First-principles data

compound; method; shortest bond from adsorbate C to surface Mo [Å]; longest C-C bond length within the adsorbate [Å]; longest C-H bond length within the adsorbate [Å]
CCCHCHCC adsorbed on Mo(110); rev-vdW-DF2; 2.05; 1.46; 1.10